First-principles data

r2SCAN+rVV10 predicts that the etch step *Ga + *OH + HBr(g) → *Ga-Br + H2O(g) (HBr turning OH into H2O) on hydroxylated β-Ga$_2$O$_3$(010) with 5.8 terminal and 5.8 bridging OH per nm² (1.37 nm² cell) has a Δμ$_⊥$ per cell (outward positive, post-step minus pre-step surface, any gas product gone) of -0.32 e Å.
r2SCAN+rVV10 predicts that the etch step H(g) → H (on the site's neighbour Si), with the surface's Si-Si parted (the first reaction of H• near the Ge-Si back bond of (*Ge)(*Si)(*SiCl)GeCl) on Cl-terminated Si$_{0.5}$Ge$_{0.5}$(100)-(2×1) with one Cl per dimer atom (near the site: one Si that starts bonded to Si at 2.35, Si at 2.37, Si at 2.38 and Ge at 2.41 Å, 1.22 nm² cell) (remark: one random arrangement of the alloy) has a μ$_⊥$(products adsorbed) − μ$_⊥$(initial surface) per cell, positive toward the vacuum of -0.05 e Å.
r2SCAN+rVV10 predicts that the etch step (*N)2Si(OH)2 + H2O(g) → (*N)Si(OH)3 + *NH (H2O breaking the Si-N back bond; once the site has reacted with 1 H2O) on amorphous Si3N4 with 4.3 NH2 and 4.3 NH per nm² (at the Si that starts bonded to O at 1.65, O at 1.66, N at 1.74 and N at 1.74 Å, whose 1.74 Å bond breaks, 1.16 nm² cell) (remark: its edge-sharing tetrahedra may be unusually reactive; one patch of a glass that a learned potential made; one site of one small amorphous model; the surface is metastable, as it has a lower form) has a μ$_⊥$(products adsorbed) − μ$_⊥$(initial surface) per cell, positive toward the vacuum of -0.25 e Å.
r2SCAN+rVV10 gives the etch step (*C)3CH + CH3(g) → (*C)3C• + CH4(g) (CH3• taking H) on diamond(111), with one H on each top C atom (0.88 nm² cell) a Δμ$_z$ per cell (TS − initial surface, z pointing out of the surface) of -0.08 e Å and a Δμ$_⊥$ per cell (outward positive, post-step minus pre-step surface, any gas product gone) of -0.06 e Å.
r2SCAN+rVV10 gives the etch step (*Si)2SiBr2 → the surface without it + SiBr2(g) (SiBr2 leaving; once the site has reacted with 1 HBr) on Si(111), with one H on each top Si atom (1.15 nm² cell) (remark: the saddle may be that of another motion) a Δμ$_z$ per cell (TS − initial surface, z pointing out of the surface) of 0.11 e Å.